Calculated properties

formula	symmetry	case	functional	remark	result
a-InGaZnO (In:Ga:Zn = 10:1:1)	-	O atom (bonded to 4 In at 2.16 to 2.27 Å), defect-free quenched configuration #1	r2SCAN with semicore states	such values missed their lab check; a learned potential made the glass; the sign means little, as η is near 1	NQCC C_Q for ¹⁷O -2.75 MHz
diamond-cubic Ge	Fd-3m	O on Ge's site, charge -1, 1 unpaired electron, O relaxed off the site, like an interstitial beside a vacancy, no free-carrier scattering, 1e20 defects/cm³	HSE06 (partly with r2SCAN force constants) + T-matrix and Boltzmann transport	the same calculation in r2SCAN missed its lab check on dopants that give free carriers; leaves out scattering by the defect's spin or reorientation; from a small supercell, whose images affect the defect strongly; rough, as an atom is too loosely held to be harmonic	k_L (T = 300 K, boundary scattering length 20 nm) 5.75 W/m-K; k_L (T = 300 K, boundary scattering length 100 nm) 9.36 W/m-K; k_L (T = 300 K, boundary scattering length 1000 nm) 13.8 W/m-K